{"formula": "Ra2AsCl", "sg": "R-3m, rhombohedral", "xc": "r2SCAN+rVV10", "V/N [Å³/atom]": 39}